crystal	space group	case	method	remark	result
Gd:Hf$_{0.5}$Zr$_{0.5}$O$_{2}$ in the antipolar Pbca phase, 6.25 cation% Gd, with compensating V_O on 1.56% of O sites	-	epitaxially strained to the (111) plane of the polar phase at -1% biaxial strain, in its own lowest-energy orientation, single Hf$_{15}$Zr$_{15}$Gd$_{2}$O$_{63}$ SQS	PBEsol	not checked against measurements	energy referenced to the polar Pca21 film -9.6 meV per formula unit
(101) surface of α-cristobalite SiO$_{2}$ with 4.9 Q³ silanols/nm²	-	band of the O-H stretch of OH bonded to Hf and Si (one mode per cell) at the reacting site before the step Hf-O-H* + ZrCl4 → Hf-O-ZrCl3* + HCl (earlier: HfCl4 binds at O-H and loses Cl as HCl, then H2O replaces the grafted group's Cl with OH, releasing HCl (three times)), in-plane cell area of 1.6 nm²	PBEsol	not checked against measurements	integrated IR absorption intensity per cell, polarised along the surface normal 23 km/mol
a-GaZnO (Ga:Zn = 1:2)	-	interstitial H (charge 0; as H on metal; nearest metals Zn at 1.7 Å, Zn at 1.9 Å, Zn at 2.9 Å, Zn at 3.0 Å and Ga at 3.1 Å)	LAK on r2SCAN geometries	not checked against measurements; a learned potential made the glass; this form is never the stable one in HSE06	In, Ga and H hyperfine-induced ESR width (SD of the full spectrum about its centre) 11.8 mT; standard deviation of the full EPR spectrum due to In, Ga and H hyperfine splittings excluding the largest-contributing nucleus 2.0 mT; normalized participation ratio of the spin density (~160-atom cell) 0.054
Σ13 (510)[001] symmetric tilt grain boundary in θ-CuAl2	-	-	r2SCAN	not checked against measurements; a lower structure may exist; sensitive to the k-points	grain boundary energy 0.468 J m⁻²; boundary excess volume V$_{xs}$ per unit area 0.02 Å
amorphous mixed oxide of indium, gallium and zinc in the atomic proportions 1:1:4	-	O atom (bonded to 1 In and 3 Zn; 2.67 Å from the defect) (the lower in coupling of 2 such) at an O vacancy holding one H (charge -1; as H on metal; the missing O was bonded to 4 Zn; nearest metals Zn at 1.5 Å, Zn at 1.7 Å, In at 2.1 Å, Zn at 2.7 Å and Zn at 3.3 Å)	HSE06 on r2SCAN geometries	such values missed their lab check; a learned potential made the glass; it may ionize in a larger cell; metals trap two of the electrons, and in HSE06 such forms are almost never as stable as charge +1	nuclear quadrupole coupling constant C_Q of ¹⁷O 1.68 MHz
Ge-doped 3C-SiC (F-43m) with 3.7% of the C sites substituted (1.8×10²¹ cm⁻³)	-	periodic dopants in charge state q = 0, undoped lattice parameters from r2SCAN, w/o SOC	LAK on r2SCAN geometries	not checked against measurements	relative conduction band velocity at E$_{F}$ assuming one electron per dopant (doped over undoped, with the dopant-array band-folding correction) 1; unfolded conduction-band spectral weight at the Fermi level expected for one electron per dopant 92 %; Ge contribution to the conduction band at the energy reached by filling it with one electron per dopant 3.3 %; site-projected conduction-band weight (replaced atom, before doping, at the level reached with one electron per dopant) 1.1 %
Cu	Fm-3m	W-O pair (W on Cu's site and interstitial O), 108-site supercell, 3.11 Å apart, sharing 3 host neighbours, O beside 6 Cu	r2SCAN	-	change in relaxation volume upon pair formation -0.4 Å³; maximum host-atom displacement 0.22 Å; W Bader charge 0.55 e; minimum W-Cu distance 2.54 Å; off-center displacement of W 0.06 Å; O Bader charge -1.13 e
exchange reaction MoO$_{2}$I$_{2}$(g) + Zn(C$_{2}$H$_{5}$)$_{2}$(g) → MoO$_{2}$(C$_{2}$H$_{5}$)I(g) + Zn(C$_{2}$H$_{5}$)I(g)	-	-	CCSD(T)//ωB97X-D3(BJ)	not checked against measurements	heat of reaction ΔH at 298 K -56.3 kJ mol⁻¹
the transition state of the gas-phase oxidative addition RhCl3 + SiH4 → RhH(SiH3)Cl3	-	singlet path, step 2 of 2	ωB97X-D3(BJ)	-	imaginary frequency magnitude 95 cm^-1; d(Rh–H) of the additional bond between the reactants 1.89 Å; Rh–H Mayer BO (additional inter-reactant bond) 0.24; overall charge on the first reactant's atoms by Hirshfeld (stockholder) partitioning -0.29 e
electron-impact dissociative attachment of IF$_{7}$ gas forming IF$_{6}$ and F⁻	-	-	B2GP-PLYP-D3(BJ)//ωB97X-D3(BJ)	not checked against measurements	thermochemical onset at 0 K -1.96 eV
wurtzite-type Zn$_{0.67}$Mg$_{0.33}$O with strontium substituted on 8.33% of the cation sites	-	stress-free, single Zn$_{28}$Mg$_{16}$Sr$_{4}$O$_{48}$ special quasirandom structure, collective polarization reversal through the hexagonal-BN-like intermediate	r2SCAN	not checked against measurements	energy barrier for polarization reversal 76.2 meV per formula unit; energy difference between the reversed and initial states at fixed dopant positions 1.4 meV per formula unit; half of the polarisation reversal 2P_s along the c-axis 76.9 μC/cm2
gas-phase dissociative ionization e⁻ + Te(SiMe3) → Te⁺ + SiMe3 + 2 e⁻	-	-	B2GP-PLYP-D3(BJ)//ωB97X-D3(BJ)	not checked against measurements	thermochemical onset at 0 K 11.81 eV